First-principles data

HSE06 run on tetragonal OSTh (space group P4/nmm, No. 129) finished: formation energy per atom = -3.24 eV per atom
B3LYP-D3(BJ) energies with OrbMol vibrations in transition-state theory run on GeH2[N(CH3)2]2 precursor at 130 °C finished: log (base 10) of the selectivity factor for oxide = 7.99
r2SCAN+D4 run on orthorhombic BrLuS (space group Pmmn, No. 59) finished: formation energy per atom = -2.24 eV per atom
r2SCAN+rVV10 run on half-Heusler BiLaPt finished: volume per atom = 27.4 Å³/atom
PBE run on cubic Ga2IrLi (space group Fm-3m, No. 225), (111) surface finished: work function Φ = 3.52 eV
r2SCAN run on orthorhombic Li2Mo5Ni12 (space group Immm, No. 71) finished: volume per atom = 12.1 Å³/atom
VASP (PBEsol, Makov-Payne) run on Sc–V_O pair (threefold O site) in HfO2 at Δμ(O) = −2 eV finished: trap depth E_t for the first electron = 1.11 eV, relaxation energy E_rel of the first electron = 1.04 eV, binding energy E_bind = 0.920 eV
r2SCAN+rVV10 run on trigonal PPbTlZr2 (space group P3m1, No. 156) finished: magnetic moment = 0.00 μ_B/atom
HSE06 run on cubic CaH6Li2Sr (space group Fm-3m, No. 225) finished: calculated E_g = 2.49 eV
VASP (PBEsol with hybrid band edges) run on CuI, doped with 10^16.8 cm⁻³ Li and 10^18.4 cm⁻³ Ag, grown at 275 °C with anion share 0.7 and 10^−3 bar of hydrogen, annealed at 200 °C (remark: hydrogen from H2 or its compound with the anion, whichever gives it the lower chemical potential) finished: decimal logarithm of the hole number density per cubic centimetre = 18.84, log₁₀ of the concentration of compensating charges in cm⁻³ = 17.45, log10 of the solid solubility limit in atoms/cm³ = 21.32, μ − μ_sat = -0.318 eV
r2SCAN run on FeGa2 (space group Fddd) finished: highest magnetic moment on any atom = 2.18 Bohr magnetons, μ_0M = 0.00 T, magnetic energy difference ΔE = E_other − E_FM (lowest-energy other order) = -213.3 meV per magnetic atom
r2SCAN run on cubic Os2ScZr (space group Fm-3m, No. 225), (110) surface finished: work function Φ = 4.28 eV